## ordered BI$_2$Br (Pm)
r2SCAN+rVV10 results
m$_e$*: 2.50 m₀